First-principles data

We ran ωB97M-V/C-PCM//B3LYP-D4 on the aqueous cleavage of the Si-O bond of SiF2-O in the ring SiF2O(SiH2O)4 (a cluster model of SiO2) by water (extra explicit H2O: 3, medium: pure water, mechanism: associative) (remark: this method missed its lab check; in ωB97M-V/SMD it lies below a neighboring minimum, so is no barrier from that side) and found that its Gibbs free energy of the second transition state (H transfer) relative to the separated reactants at 25 °C is 31.1 kJ mol⁻¹, its Gibbs energy ΔG of transition state 3 (hydrogen transfer step) with respect to infinitely separated reactants at 25 °C is 42.2 kJ mol⁻¹ and its ΔG(TS4) vs. separated reactants (Si–O cleavage, 25 °C) is 45.6 kJ mol⁻¹.

We ran rev-vdW-DF2 on the reaction Ir(hfac)(CO)2* + O* → Ir(CO)2* + CF3C(O)2CHC(CF3)O* on Ir(111) (hfac: hexafluoroacetylacetonate) (remark: this method puts whole depositions too far uphill) and found that its energy of reaction with all species adsorbed separately is 0.33 eV.